We ran DFT-r2SCAN on Cu substituting for Ta at the unstable stacking fault for 1/2[1-11] slip on (110) in elemental tantalum (space group Im-3m) (remark: not checked against measurements) and found that its segregation energy (on the site nearest the fault plane, negative if bound) is -0.130 eV and its change in the fault energy per 1% of sites (estimated for a dilute random solution) is -3.4 mJ/m².
We ran DD-RSH-CAM on an As substitutional on B (AsB) in boron nitride (space group F-43m) (remark: a further charge may be stable) and found that its highest stable charge is 2 e and its lowest stable charge is 0.00 e.
We ran HISS on amorphous InGaZnO4 (cooled at 270 K/ps) (remark: a learned potential made the glass; larger cells give narrower gaps) and found that its theoretical gap with tail states is 3.32 eV.
When a C atom (bonded to 3 H and C) of intact adsorbed EtCOOH on clean Ir(111) surface (areal coverage of 0.98 per square nanometer) is calculated with r²SCAN ΔSCF on r²SCAN+rVV10 geometries (remark: its lab check passed, but had no case like this; the hole is probably overscreened in this small cell), the core-level C 1s binding energy (from the Fermi level, calibrated to one measured line) is 285.26 eV.
When the gas-phase ion-pair formation e⁻ + GeF4(py) → GeF3(py)⁺ + F⁻ + e⁻ (py: pyridine) is calculated with B2GP-PLYP-D3(BJ)//ωB97X-D3(BJ) (remark: not checked against measurements), the thermochemical threshold energy at 0 K is 8.02 eV.
We ran ωB97M-V/C-PCM//B3LYP-D4 on the aqueous cleavage of the Y-O bond of Y(OH)2(H2O)-OSi(OH)3 (a cluster model of a silicate of Y) by H3PO4 (3 further explicit waters, etchant at 1 mol/L, a path on which the metal first binds the new group) (remark: this method missed its lab check; includes the metal's uptake of water; the metal may hold too few waters; forms with a further bridge, which can be much lower, were left out) and found that its Gibbs energy of the reactant complex relative to the separated reactants (25 °C) is -101.6 kJ/mol, its Gibbs energy of the first transition state relative to the separated reactants (Y-O forms, 25 °C) is -98.9 kJ/mol, its Gibbs energy of the first intermediate relative to the separated reactants (with the bond whole and a new group other than water on the metal, 25 °C) is -146.7 kJ/mol, its Gibbs energy of the second transition state relative to the separated reactants (2 H transfers, 25 °C) is -140.1 kJ/mol, its Gibbs energy of the second intermediate relative to the separated reactants (with the bond whole and a new group other than water on the metal, 25 °C) is -146.3 kJ/mol and its Gibbs energy of the product complex relative to the separated reactants (25 °C) is -84.0 kJ/mol.
When a free-standing (110) slab of polar orthorhombic (Pca21) HfO₂ with 3 cation layers (polar axis ∥ c, adsorbate-free) is calculated with r²SCAN+rVV10 (remark: this method missed its lab check; it may have no barrier to the lower form; only metastable), the change from the bulk in the spacing between cation layers 1 and 2 (counted from the surface, mean of both faces) is -7.0 %.
We ran ωB97X-D3(BJ) on gaseous BCl2(NCO) (name: dichloro(isocyanato)borane) and found that its zero-point energy is 0.564 eV, its lowest harmonic wavenumber is 64 cm-1 and its highest harmonic wavenumber is 2378 cm-1.